First-principles data

With ωB97M-V//ωB97X-D3(BJ), we obtain for the gas-phase dissociation BaBr⁺ → Ba + Br⁺ (remark: not checked against measurements) a reaction energy for dissociation at 0 K of 10.67 eV. With ωB97M-V without VV10//ωB97X-D3(BJ), we obtain for gaseous ZrH2F2 (name: difluorodihydridozirconium) a magnitude of the dipole moment of 0.29 D. With r²SCAN, we obtain for Si:Te (Fd-3m, [Te] = 7.7×10²⁰ cm⁻³, 1.56% of Si sites) (periodically doped with neutral impurities, r2SCAN cell parameters from before doping, excluding SOC) (remark: not checked against measurements; the band is ill-defined at some k-points) a height of the Fermi level above the conduction band bottom of 0.318 eV. With ωB97M-V/SMD//B3LYP-D4, we obtain for the second intermediate in the aqueous oxidation of the Ge-Si bond of Ge(SiH3)(OH)2-SiH3 (a cluster model of SiGe) by HO2⁻ (2 further explicit waters, etchant at 1 mol/L, multistep oxidation; at this point: with the bond whole) a WBI(Ge–Si_leaving) of 0.57, an IAO net charge q(Ge) of the central atom of 0.63 e and an IAO partial charge of the leaving silicon atom of 0.76 e. With ωB97X-D3(BJ), we obtain for gaseous Ru(CO)2⁺ (doublet, cation of: dicarbonylruthenium) a Ru–C distance (center to ligand) of 1.870 Å and a C-Ru-C bond angle of 87 degrees. With r2SCAN+rVV10, we obtain for La-doped polar orthorhombic Hf₀.₅Zr₀.₅O₂ (Pca2₁) with La on 6.25% of cation sites and charge-compensating vacancies on 1.56% of O sites (epitaxial constraint: polar phase (111), biaxial strain +2%, orientation of lowest energy for this phase, 1 SQS, Hf₁₅Zr₁₅La₂O₆₃) (remark: not checked against measurements) a minimum pseudocubic lattice parameter of 5.109 Å, an intermediate pseudocubic lattice constant of 5.141 Å and a pseudocubic long-axis length of 5.323 Å. Calculations on the reaction [S]* + Si2Cl6 → Cl* + [S]Si(SiCl3)Cl2* at a full inhibitor layer of butanethiol (bound by BuSH → C4H9* + S* + ½ H2; 2.7 per nm²) on clean W(110) (1.48 nm² surface unit cell) with rev-vdW-DF2//r2SCAN+rVV10 (remark: not checked against measurements; the separated products may be too high) yield a reaction energy from the separated reactants to the separated products of 3.57 eV. Calculations on interstitial F at the coincidence interface of tetragonal WSi₂(110) with Ti-terminated TiN(111) (one solute per 0.71 nm² of interface, lattice-matched at 4:9 surface cells with a 0.2° twist, mismatch strain of 1.2% and 0.4% taken up by TiN) with RPBE (remark: not checked against measurements; an idealized interface, with no sites tried inside the TiN) yield a most negative segregation energy from an interstitial site in bulk WSi₂ (negative if segregation is favoured) of -4.07 eV. With B3LYP-D4/C-PCM with no outer waters, we obtain for In(C₂H₆O₂)(H₂O)₅³⁺ (aq) (octahedral, singlet, ligand bound by 1 alcohol OH, protonated at alcohol O and coordinated alcohol O; ligand, in any protonation state: ethylene glycol) a max. harmonic vib. freq. of 3788 cm⁻¹. Calculations on N_Sc in Al₃Sc(111) (Al/Sc-terminated, site depth 4.9 Å) (N shifts off the site during geometry optimization) with r2SCAN+rVV10 on rescaled rev-vdW-DF2 geometries (remark: the same calculation in rev-vdW-DF2 missed its lab check on pure metals) yield a ΔE for host + NH₃(g) → host with N in place of one Sc + 3/2 H₂(g) + Sc(s) of 2.55 eV. Calculations on the reaction H2O* → OH* + H* on Ru(0001) precovered with 1.3 PhEt per nm² (1.59 nm² cell, PhEt: ethylbenzene) with harmonic transition-state theory on optB88-vdW//rev-vdW-DF2 (remark: the same calculation in rev-vdW-DF2 missed its lab check on clean surfaces' barriers) yield a 200 °C forward rate constant, log10(k/s⁻¹) of 8.0, a 300 °C forward rate constant, log10(k/s⁻¹) of 8.8, a 400 °C forward rate constant, log10(k/s⁻¹) of 9.4 and a log10 of the reverse rate constant in s⁻¹ at 300 °C, per site at unit coverages of 4.4. Calculations on H/Mo₃Si(110) (Si-terminated surface) (H at its most stable site, 1.5 atoms/nm²) with r2SCAN+rVV10 on rescaled rev-vdW-DF2 geometries (remark: the same calculation in rev-vdW-DF2 missed its lab check on pure metals) yield a reaction energy for 1/2 H₂(g) → H(ads) (negative means exothermic) of -0.08 eV. Calculations on one impact of a neutral 15 eV Ar atom on Si(100)-(2×1) surface with all dimers doubly occupied by Br (one per dimer atom) (incident along the normal, aimed at a point 0.1 Å from the highest atom, which is Br, on a line that passes 0.10 Å from Br 2.1 Å above the top and 0.70 Å from Si at the top, slab at 0 K) with r2SCAN molecular dynamics (remark: one trajectory, not a mean) yield an E_kin of the remaining atoms at the final time step (566 fs) of 4.02 eV, a potential energy change at the end of the simulation (566 fs) of 4.86 eV and a dissipated energy E_diss from damping that mimics the surrounding solid (end of run, 566 fs) of 3.44 eV. Calculations on the gas-phase reaction [InMe2(NEtMe)]2 → 2 InMe2(NEtMe) with a collision-limit estimate on ωB97M(2)//PBE0-D3(BJ) (remark: not checked against measurements) yield an upper-limit estimate of log10(k∞ / s⁻¹) at T = 200 °C of -1.8, an upper-limit estimate of log10(k∞ / s⁻¹) at T = 300 °C of 2.1 and an upper-limit estimate of log10(k∞ / s⁻¹) at T = 400 °C of 4.8. With transition-state theory on rev-vdW-DF2//r2SCAN+rVV10, we obtain for the reaction Ru(tmm)(CO)3 → Ru(tmm)(CO)2* + CO (Ru(tmm)(CO)3 = tricarbonyl(trimethylenemethane)ruthenium) at a full inhibitor layer of aniline (bound by aniline + OH* → C6H6N* + H2O; 3.8 per nm²) on disordered RuO2 layer on Ru(0001), with 3.8 OH per nm² (a model of ruthenium's native oxide) (1.57 nm² cell, gas at 10 Pa) (remark: not checked against measurements; from a constrained structure, not a true saddle; its electronic state is in doubt; one patch of a glass that a learned potential made; with estimated vibrations) a log k (base 10, k in s⁻¹) for the surface reaction from the adsorbed state at 250 °C of -28.1. With B2GP-PLYP-D3(BJ)//ωB97X-D3(BJ), we obtain for the unimolecular decomposition of PtI₃(g) to PtI₂(g) and I(g) (remark: not checked against measurements; includes a large, rough spin-orbit shift) a bond dissociation energy at 0 K of 1.65 eV. With ωB97M-V/SMD//B3LYP-D4 with no outer waters, we obtain for the aqueous equilibrium [Ce(H2O)8]³⁺ + NO3⁻ ⇌ [Ce(NO3)(H2O)8]²⁺ (ligand, in any protonation state: nitrate) (remark: this method missed its lab check; the method's mean absolute error on like measurements is 8.1 log units) a log₁₀ K_bind (25 °C) of 1.0 and a standard free energy of reaction (ΔG°_r, 25 °C) of -5.7 kJ mol⁻¹. With r2SCAN + a Boltzmann size-effect model, we obtain for D022 niobium trialuminide ((111)-oriented D0_22 single crystal, current direction [11̄0], completely diffuse boundary scattering at the surfaces) (remark: not checked against measurements; its bulk resistivity comes from a calculation that missed its lab check) a line resistivity at 295 K (5 nm CD, aspect ratio 1) of 170 μΩ·cm, a line resistivity at 295 K (10 nm CD, aspect ratio 1) of 101 μΩ·cm and a line resistivity at 295 K (20 nm CD, aspect ratio 1) of 64.3 μΩ·cm. Calculations on interstitial N (Nᵢ) in monoclinic gallia (charge state -1, at the O site coordinated by 3 Ga at 1.84–1.94 Å) with r²SCAN (remark: such values missed their lab check, which had only other elements) yield an initial-state shift in Ga 2p core-electron binding energy (ΔCEBE) from its perfect-crystal value, for a single atom 2.2 Å from the defect center of -0.23 eV, an initial-state chemical shift of the Ga 2p binding energy with respect to the defect-free host, averaged over 2 atoms located 2.3 Å from the center of the defect of -0.35 eV, an initial-state chemical shift of the Ga 2p binding energy with respect to the defect-free host, averaged over 2 atoms located 2.5 Å from the center of the defect of -0.83 eV and an initial-state shift in Ga 2p core-electron binding energy (ΔCEBE) from its perfect-crystal value, for a single atom 3.1 Å from the defect center of -0.36 eV. With BEEF-vdW on rescaled rev-vdW-DF2 geometries, we obtain for one B atom filling a monovacancy 4.4 Å beneath the Mo(110) surface (remark: the same calculation in rev-vdW-DF2 missed its lab check on pure metals) a ΔE for host + BH₃(g) → host with B in place of one Mo + 3/2 H₂(g) + Mo(s) of 1.04 eV. With transition-state theory on optB88-vdW//r2SCAN+rVV10 (no better than guessing on published processes), we obtain for the initial uptake of tricarbonyl(trimethylenemethane)ruthenium after the inhibitor (dimethylamino)trimethylsilane (100 Pa; a layer with a one-molecule gap in each cell wherever it stays) on (100)-oriented Cu₂O carrying 5.6 OH/nm² in bridge sites (simulating copper's native oxide) relative to an amorphous SiO₂ substrate carrying 4.1 OH/nm² (p_precursor = 10 Pa) (remark: r2SCAN+rVV10 missed its lab check on sticking probabilities; first steps on ideal surfaces, not a film's selectivity; one patch of a glass that a learned potential made; the limits are for a further step that takes 1 s or no time; the reference surface relaxed to a lower form; the slab has a lower form; this approach missed its lab check on selectivity; uptake on SiO2 is rough; uptake on oxidised Cu may be too low) a lower-bound log₁₀ uptake-rate ratio, oxidised Cu/SiO₂, at 150 °C of -1.8, a lower-bound log₁₀ uptake-rate ratio, oxidised Cu/SiO₂, at 250 °C of -3.3, an upper limit of the base-10 logarithm of the uptake rate on oxidised copper relative to SiO₂ at 150 °C of 4.8 and an upper limit of the base-10 logarithm of the uptake rate on oxidised copper relative to SiO₂ at 250 °C of 6.0. Calculations on Mo(HN(CH3)2)(N(CH3)2)(NH) adsorbed on Mo/N-terminated β-Mo2N(001) with RPBE//rev-vdW-DF2 (remark: the same calculation in rev-vdW-DF2 missed its lab check) yield a formation energy (reference phases: Mo(s), CH₄(g), NH₃(g), H₂(g)) of 4.26 eV. Calculations on the reaction SiMe2(NMe2)2 → SiMe2(NMe2)* + NMe2* (SiMe2(NMe2)2 = bis(dimethylamino)dimethylsilane) on amorphous WO3 with 4.1 OH per nm² (a model of tungsten's native oxide) (1.46 nm² cell, gas at 10 Pa) with transition-state theory on HSE06-D3(BJ)//r2SCAN+rVV10 (remark: r2SCAN+rVV10 missed its lab check on sticking probabilities; one patch of a glass that a learned potential made; with estimated vibrations) yield a log k (base 10, k in s⁻¹) for the surface reaction from the adsorbed state at 250 °C of 7.4. With r2SCAN-D4//ωB97X-D3(BJ), we obtain for gaseous YF2 (name: yttrium difluoride) an IE_ad of 6.42 eV.